Computed values

NV⁻ in diamond at (+1.5, −0.5, 0)% strain, 1.45% ¹³C was studied in r²SCAN with broken-symmetry determinants, where its singlet energy relative to the triplet equals 0.27 eV.
the negatively charged NV center in cubic SiC strained by (+0.8%, +0.8%, 0%) with ¹³C and ²⁹Si abundances of 1.1% and 4.7% was studied in r²SCAN broken-symmetry total energies, where its singlet energy relative to the triplet equals 0.19 eV.